formula & symmetry & system & functional & remark & birefringence Δn (n$_{e}$ − n$_{o}$) \\
\hline
PbSb2O6 & P-31m & at 6 GPa & DFT-PBE & doubtful & -0.057 \\
vacancy-ordered double perovskite rubidium hexabromostannate & Fm-3m, No. 225 & P = 3 GPa & DFT-PBEsol & - & 0.000 \\
rhombohedral PdCaF$_{6}$ & R-3, No. 148 & - & DFT-PBE & doubtful & 0.034 \\
3R-silver aluminate & - & - & DFT-PBEsol & doubtful & -0.172 \\